| Compound | Symmetry | Case | Method | Result |
|---|---|---|---|---|
| ScZnAlO₄ | R3m, rhombohedral | -1% (0001) biaxial strain | r2SCAN | E(ε) − E(0) 2.360 meV per atom; half-trace of the in-plane stress tensor (compression negative) -3.487 GPa |
| AlBN2 | P3m1 | -4.5% biaxial strain in the (0001) plane, other dimensions held | PET-MAD-S 1.6 (machine-learned potential) | E(ε) − E(0) 75.39 meV per atom; half-trace of the in-plane stress tensor (compression negative) -36.38 GPa |
| SnBiSbTe4 | I-4m2 | - | PET-OMAD-S+D3(BJ) (machine-learned potential) | lowest zone-centre optic mode frequency (negative when imaginary) -62.81 cm⁻¹ |
| Sr₂TaSnO₆ | C2/m, monoclinic | - | PBE | average distance from the Ta site to its 6 nearest neighbors 2.013 Å |